| compound | space group | theory | formation energy [eV per atom] | experimental value |
|---|---|---|---|---|
| calcium carbonate | Pnma | r2SCAN meta-GGA | -2.42 | formation enthalpy -1207 kJ/mol (BaCO3 type, 298 K) |
| Rb$_{2}$FeCrBr$_{6}$ | Cc | r2SCAN+U+rVV10 | -1.35 | - |
| BaLu$_{2}$O$_{4}$ | Cmcm | HSE06 hybrid DFT | -3.33 | - |
| sodium lanthanum titanate | Pmma | DFT (PBE) | -3.03 | - |
| Hf$_{3}$Ta$_{2}$Si$_{3}$N | P6$_{3}$/mcm | r2SCAN meta-GGA | -1.08 | - |
| CsCl-type LiPd | - | r2SCAN meta-GGA | -0.39 | - |
| CaZrGeO$_{5}$ | P$\bar{1}$ | r2SCAN meta-GGA | -2.98 | - |
| RbMgAs | P4/nmm | DFT (PBE) | -0.66 | - |
| CdThBr$_{6}$ | P$\bar{3}$1c | r2SCAN+rVV10 | -1.58 | - |
| Li2PdSi2 | R-3m | r2SCAN meta-GGA | -0.28 | - |
| beta-platinum(IV) oxide | - | DFT (PBE) | -0.48 | PtO2 (phase not stated): formation enthalpy -133.98 kJ/mol (298 K) |
| Be$_{2}$NbN$_{3}$ | P6$_{1}$ | r2SCAN meta-GGA | -1.13 | - |
| cubic perovskite CsEuF$_{3}$ | - | r2SCAN+rVV10 | -3.62 | - |
| antimony(III) sulfide | R$\bar{3}$m | r2SCAN+rVV10 | -0.24 | Sb2S3 (amorphous, orange): formation enthalpy -151 kJ/mol, or -0.313 eV/atom |
| Rb2SnBr5Cl | Cm | vdW-DF3-opt2 | -1.28 | - |
| LaZrSb | I4/mmm | r2SCAN meta-GGA | -0.95 | - |
| AlNbO4 | F-43m | r2SCAN meta-GGA | -2.98 | - |
| Rb4SbBr | P4/mmm | r2SCAN+rVV10 | -0.95 | - |
| LiCa3Ag2As3 | Amm2 | DFT (PBE) | -0.89 | - |
| SrCuF$_{5}$ | C2/c | r2SCAN meta-GGA | -2.75 | - |
| Y$_{7}$Pt$_{3}$ | P6$_{3}$mc | DFT (PBE) | -0.83 | - |
| CoFe$_{2}$Se$_{4}$ | I$\bar{4}$2m | r2SCAN+rVV10 | -0.28 | - |
| WO$_{2}$(TeO$_{3}$) | C2 | r2SCAN+D4 | -1.78 | - |
| sodium metaperiodate | P2$_{1}$/c | r2SCAN meta-GGA | -0.63 | NaIO4 (I41/a): formation enthalpy -429.3 kJ/mol (298.15 K) |